Calculated properties

- H2PO4⁻-assisted hydrolysis of the Si–O bond in Si(OH)F2-OSiH3 (SiO2 cluster model) in aqueous solution, associative pathway, 3 additional explicit waters, etchant concentration 1 mol/L: LC-ωPBE-D3(BJ)/SMD//B3LYP-D4 (remark: this method missed its lab check; the change with temperature is unreliable) log10 of the Eyring rate per bond in s⁻¹ (80 °C, 1 mol/L of etchant) 5.9, log10 of the Eyring rate per bond in s⁻¹ (160 °C, 1 mol/L of etchant) 5.3
- HF2⁻-mediated Ti–O bond scission in the TiO2 model cluster Ti(OH)3-OTi(OH)3 in water, 3 added explicit waters, c(etchant) = 1 mol/L, via initial addition of the new group to the metal: LC-ωPBE-D3(BJ)/SMD//B3LYP-D4 (remark: this method missed its lab check; the change with temperature is unreliable; the metal has fewer neighbors than in many solids, so may react far more easily than its film; the metal may hold too few waters; ωB97M-V's barriers on metals are below measured ones; forms with a further bridge, which can be much lower, were left out) log10 of the Eyring rate per bond in s⁻¹ (80 °C, 1 mol/L of etchant) 6.0
- the aqueous cleavage of the Si-O bond of Si(CH2NH2)(OH)2-OSiH3 (a cluster model of a low-k film or a silane's monolayer) by HF2⁻, 3 further explicit waters, etchant at 1 mol/L, associative path: ωB97M-V/C-PCM//B3LYP-D4 (remark: this method missed its lab check; the change with temperature is unreliable) log10 of the Eyring rate per bond in s⁻¹ (80 °C, 1 mol/L of etchant) 6.5
- Si-N bond breaking by acid hydrolysis (H3O⁺ in water, Si3N4 cluster model Si(NH2)2F-NHSiH3), 1 further explicit water, etchant at 1 mol/L, associative path: ωB97M-V/C-PCM//B3LYP-D4 (remark: this method missed its lab check; the change with temperature is unreliable; probably overstates the barrier, as another protonated group would leave first; with so few waters the separated reactants lie too high, so the etchant seems too reactive; ωB97M-V's Si-N barriers are far below those from measured etch rates) log10 of the Eyring rate per bond in s⁻¹ (80 °C, 1 mol/L of etchant) 1.5, log10 of the Eyring rate per bond in s⁻¹ (160 °C, 1 mol/L of etchant) 3.4
- NH3-assisted Mo-O hydrolysis step in aqueous etching of MoO3 (modeled by the MoO2(OH)-OMoO2OH cluster), 3 additional explicit water molecules, 1 M etchant, hydrolysis: PBE0-D3(BJ)/SMD//B3LYP-D4 (remark: this method missed its lab check; the change with temperature is unreliable; the metal has fewer neighbors than in many solids, so may react far more easily than its film; the metal may hold too few waters; ωB97M-V's barriers on metals are below measured ones; forms with a further bridge, which can be much lower, were left out) log10 of the Eyring rate per bond in s⁻¹ (80 °C, 1 mol/L of etchant) 6.4
- Si–Si scission by F⁻(aq) at Si(OH)F-Si in a Si(100) cluster model (edge site, H-terminated Si10 cage), associative pathway, 3 additional explicit waters, etchant concentration 1 mol/L: ωB97M-V/C-PCM//B3LYP-D4 (remark: this method missed its lab check; the change with temperature is unreliable) log10 of the Eyring rate per bond in s⁻¹ (80 °C, 1 mol/L of etchant) 8.1
- splitting of Si(OH)3–CH3 (a cluster mimicking low-k organosilica) at the Si–C bond by OH⁻ under aqueous conditions, associative pathway, 3 additional explicit waters, etchant concentration 1 mol/L: PBE0-D3(BJ)/SMD//B3LYP-D4 (remark: this method missed its lab check; the change with temperature is unreliable) log10 of the Eyring rate per bond in s⁻¹ (80 °C, 1 mol/L of etchant) -7.6
- F⁻-promoted Si–O bond hydrolysis of the SiO2 cluster model SiF3-OSiH3 in water, associative pathway, 3 additional explicit waters, etchant concentration 1 mol/L: DLPNO-CCSD(T)/CBS//B3LYP-D4 plus ωB97M-V/SMD solvation (remark: this method missed its lab check; the change with temperature is unreliable) log10 of the Eyring rate per bond in s⁻¹ (80 °C, 1 mol/L of etchant) 3.1
- the aqueous oxidation of the Ga-P bond of Ga(OH)2(H2O)-PH2 (a cluster model of GaP) by H2O2, 3 further explicit waters, etchant at 1 mol/L, multistep oxidation: ωB97M-V/C-PCM//B3LYP-D4 (remark: this method missed its lab check; the change with temperature is unreliable; probably too high, as this functional overestimates saddles with a long O-O bond; the metal has fewer neighbors than in many solids, so may react far more easily than its film; the metal may hold too few waters; ωB97M-V's barriers on metals are below measured ones) log10 of the Eyring rate per bond in s⁻¹ (80 °C, 1 mol/L of etchant) -5.2
- H2PO4⁻-mediated Si–O bond scission in the SiO2 model cluster Si(OH)2F-OSi(OH)3 in water, associative pathway, 3 additional explicit waters, etchant concentration 1 mol/L: PBE0-D3(BJ)/SMD//B3LYP-D4 (remark: this method missed its lab check; the change with temperature is unreliable) log10 of the Eyring rate per bond in s⁻¹ (80 °C, 1 mol/L of etchant) 4.5, log10 of the Eyring rate per bond in s⁻¹ (160 °C, 1 mol/L of etchant) 5.7
- HCl-induced Y–O bond scission in Y(OH)2(H2O)-OSi(OH)3 (a cluster representing yttrium silicate) in water, 3 additional explicit water molecules, 1 M preassociated etchant, incoming ligand binds to the metal first: r²SCAN-D4/SMD//B3LYP-D4 (remark: this method missed its lab check; the change with temperature is unreliable; the metal has fewer neighbors than in many solids, so may react far more easily than its film; the metal may hold too few waters; ωB97M-V's barriers on metals are below measured ones; forms with a further bridge, which can be much lower, were left out) log10 of the Eyring rate per bond in s⁻¹ (80 °C, 1 mol/L of preassociated etchant) 7.8
- Si–N bond-breaking step in wet etching of silicon nitride by aqueous HF2⁻ (Si(OH)-NH at one corner of a Si4(NH)6 cage cluster, H at the others), explicit solvation by 3 extra waters, 1 molar etchant, direct channel, not via an adduct: PBE0-D3(BJ)/SMD//B3LYP-D4 (remark: this method missed its lab check; the change with temperature is unreliable; ωB97M-V's Si-N barriers are far below those from measured etch rates) log10 of the Eyring rate per bond in s⁻¹ (80 °C, 1 mol/L of etchant) 5.9